DFT results

formula, system, method, remark, "excess energy per surface area (mean of both faces, relative to the crystal and free HF and H2O at 0 K) [J/m²]", energy relative to the bulk monoclinic (P21/c) phase and free HF and H2O at 0 K [meV per cation]
"free-standing Hf0.5Zr0.5O2 slab (parent phase: polar orthorhombic Pca21, orientation: (111), cation layers: 5)", "polar axis c, Hf and Zr in alternate planes, with 4 × (O replaced by 2 F) on each face per 45 Å² cell", PBEsol on r2SCAN+rVV10 geometries, not checked against measurements; includes the effect of the field from its faces' net charge, -0.932, -208.9